Simulation summary

formula, space group, method, spin contribution to the Gd magnetic moment [μB]
GdPt, No. 62, r²SCAN+rVV10, 7.08